Within ωB97M-V//ωB97X-D3(BJ), the gas-phase dissociative ionization e⁻ + Rh(Me-amd)2 → Rh(Me-amd) + Me-amd⁺ (rearranged) + 2 e⁻ (Me-amd: N,N'-dimethylacetamidinato) (remark: not checked against measurements; a ground state's spin is unsure) is found to have a 0 K thermochemical limit for the reaction of 12.04 eV.
Within rev-vdW-DF2, ligand dissociation Ni(CH3N(CH2)CH2CH2N(CH3)CH3)* → Ni* + CH3N(CH2)CH2CH2N(CH3)CH3* on the mixed Al/Ni-terminated (110) face of NiAl (remark: this method missed its lab check; the saddle has no imaginary mode on a rigid slab; DFT didn't follow the whole path) is found to have a barrier height from the adsorbed reactant to the transition state of 0.85 eV.